Formula, Symmetry, Case, Method, Remark, Result
amorphous Si3N4 with 4.3 NH2 and 4.3 NH per nm², -, "reaction NH2* + nPrCOOH → C4H7O2* + NH3 (nPrCOOH = butanoic acid), 1.16 nm² cell", r2SCAN+rVV10, this method missed its lab check on barriers; its edge-sharing tetrahedra may be unusually reactive; one patch of a glass that a learned potential made; the slab has a lower form, activation energy Ea referenced to the adsorbed state 0.89 eV; transition-state energy relative to the separated reactants -0.23 eV
Al-substituted polar orthorhombic ZrO₂ with Al on 6.25% of cation sites and 1.56% of the O sites vacant to compensate it, -, "(001) film at +1% biaxial strain, one quasi-random Zr30Al2O63 cell", DFT (PBEsol), not checked against measurements, "direction-averaged clamped-strain static permittivity 30.7; static dielectric constant normal to the film at fixed strain 37.3; ⟨ε∞⟩ 5.38; low-frequency dielectric constant along [100], the long axis, at constant strain 22.6; static relative permittivity εr along the b axis at constant strain 32.0; ε33^S (static, polar axis c) 37.3"
InGaZnO₄, No. 10, "fluorine interstitial defect adjacent to a fluorine interstitial defect, Ga and Zn ordered in rows, charge -1, spin 1/2, about Cs symmetry, nucleus: F with 1 Ga at 1.89 Å and 1 Zn at 1.99 Å, part of the defect, 2.61 Å from the atom with the most spin, mean of 2 alike", hybrid DFT (HSE06), this charge is never the stable one; in a test radical the isotropic part was over 25% off the all-electron value, smallest-magnitude principal value of the ¹⁹F hyperfine tensor 6.92 MHz; intermediate-magnitude principal value of the ¹⁹F hyperfine tensor -17.7 MHz; principal fluorine-19 hyperfine coupling of greatest magnitude -18.3 MHz; core contribution to the ¹⁹F Fermi-contact hyperfine coupling -2.87 MHz
reaction [Au(H₂O)₄]³⁺ + C₂H₈N₂ ⇌ [Au(C₂H₈N₂)(H₂O)₂]³⁺ + 2 H₂O in aqueous solution, -, "ligand, in any protonation state: ethylenediamine", LC-ωPBE-D3(BJ)/SMD//B3LYP-D4 with no outer waters, the same calculation in ωB97M-V/SMD missed its lab check; the method's mean absolute error on like measurements is 8.8 log units, log₁₀ K_bind (25 °C) 50.0
a free-standing (010) film of 6 cation layers cut from monoclinic (P21/c) Hf0.5Zr0.5O2, -, "Hf and Zr in alternate planes, with 1 NH3 taken up on each face per 27 Å² cell", r2SCAN+rVV10, not checked against measurements; sensitive to the arrangement of H, cation Bader charge averaged over cation layer 1 (layer 1 at the face with the higher vacuum level) 2.62 e; cation Bader charge averaged over cation layer 2 (layer 1 at the face with the higher vacuum level) 2.66 e; cation Bader charge averaged over cation layer 3 (layer 1 at the face with the higher vacuum level) 2.66 e; cation Bader charge averaged over cation layer 4 (layer 1 at the face with the higher vacuum level) 2.66 e; cation Bader charge averaged over cation layer 5 (layer 1 at the face with the higher vacuum level) 2.66 e; cation Bader charge averaged over cation layer 6 (layer 1 at the face with the higher vacuum level) 2.61 e
"TiO₂:Al (rutile, 2 Al_Ti + 1 V_O in 12 f.u.)", -, "one quasi-random cell, stress-free, space group P1", DFT (PBEsol), not checked against measurements, "ω_min of the optical phonons at Γ (35-atom cell, nonanalytic term excluded) 46 cm⁻¹; max. optical phonon freq. at Γ (35-atom cell, no NAC) 834 cm⁻¹"
Mo(CH₂CHCH₂)* dissociation to Mo(CH₂CCH₂)* + H* at the (321) surface of molybdenum, -, -, r2SCAN+rVV10//rev-vdW-DF2, this method puts whole depositions too far uphill, ΔE_rxn (species adsorbed separately) -0.19 eV
TiSi, No. 62, 0.2 at.% excess Si, PBEsol + dilute-defect thermodynamics, the same calculation in r2SCAN missed its lab check on diffusion in compounds; a lower path may exist, "apparent b-axis diffusion activation energy at 300 °C, Si antisite–vacancy complex mechanism, formation plus migration 2.94 eV"
gaseous Mo(NtBu)2F2, -, name: bis(tert-butylimido)difluoromolybdenum, ωB97X-D3(BJ), -, Mo–N distance (center to ligand) 1.708 angstrom; Mo–F distance (center to ligand) 1.877 angstrom; angle between two Mo–F bonds 115 °; angle F-Mo-N 108 °; angle between two Mo–N bonds 110 °
a-In–Ga–Zn–O with cation ratio In:Ga:Zn = 1:1:4, -, "Zn atom (bonded to 4 O; 3.58 Å from the defect) at an O vacancy holding one H (charge -1; as H on metal; the missing O was bonded to 1 Ga and 2 Zn; nearest metals Ga at 1.9 Å, Zn at 2.0 Å, Zn at 2.5 Å, Zn at 3.5 Å and Zn at 3.6 Å)", LAK on r2SCAN geometries, "such values missed their lab check; a learned potential made the glass; metals trap two of the electrons, and in HSE06 such forms are almost never as stable as charge +1; includes a lasting rearrangement of the glass; the sign means little, as η is near 1", ⁶⁷Zn C_Q 13.2 MHz
antipolar orthorhombic (Pbca) Hf0.5Zr0.5O2 with Gd on 18.8% of the cation sites and compensating vacancies on 4.69% of the O sites, -, "stress-free, one quasi-random Hf13Zr13Gd6O61 cell", r2SCAN+rVV10, the antipolar phase is strongly distorted; a more distorted form of the stress-free antipolar phase is lower, effective coordination number of gadolinium 6.7; average bond length of Gd 2.325 angstrom; effective coordination number of hafnium 6.5; average bond length of Hf 2.129 angstrom; effective coordination number of zirconium 6.6; average bond length of Zr 2.143 angstrom
Pbcn Hf₀.₅Zr₀.₅O₂ with 6.25% W on the cation sublattice and 3.12% of the cation sites left vacant for charge compensation, -, "stress-free, one quasi-random Zr15Hf14W2O64 cell", r2SCAN+rVV10, -, average Bader charge per W atom 3.17 e; average Bader charge per Hf atom 2.73 e; average Bader charge per Zr atom 2.70 e; average Bader charge per O atom -1.33 e
OSG (SiCOH) with one methyl group per Si atom (modeled as Si₂₂C₂₂O₃₃H₆₆), -, "one N2 molecule, at one cell's lowest site, centred 2.29 Å from the nearest atom of the undisturbed glass, closest contact N to H 2.69 Å", rev-vdW-DF2 on r2SCAN+rVV10 geometries, not checked against measurements; the glass is a bond-switching model, "solution energy E_sol (gas-phase reference, negative = bound) -0.18 eV"
wurtzite GaN with Sr on 8.33% of the cation sites and Si on 8.33% of the cation sites, -, "stress-free, one quasi-random Ga40Sr4Si4N48 cell", DFT (PBEsol), not checked against measurements, stiffened longitudinal acoustic velocity along c 7.36 km/s
a bilayer of α-In2Se3-type Ga2Se3 (fourfold side down) sliding from AbBcA BaAcB to AbBcA CbBaC stacking, -, "sites lettered from the bottom, anions in capitals", DFT (LDA), "not checked against measurements; rough, as the gap is nearly or fully closed; a change to the β form may be easier than sliding", sliding barrier (out of AbBcA BaAcB stacking) 17.44 meV per unit cell; sliding barrier per area (out of AbBcA BaAcB stacking) 1.443 meV/Å²; sliding barrier (out of AbBcA CbBaC stacking) 16.10 meV per unit cell
Ag adatom on a freestanding 2H-WSe₂ monolayer, -, -, r2SCAN+rVV10, -, preferred charge state when the Fermi level lies at the middle of the band gap 0.00 e